According to TPSS, cubic CdS (F4̄3m) has a computed Eg of 1.24 eV. As measured, it has a band gap of 2.42 eV (sphalerite, 298 K).